Calculated properties

La3AgO6 (P2/m) / DFT-PBEsol (remark: doubtful) / mean electronic dielectric constant ε∞ 5.806 / mean long-wavelength refractive index 2.410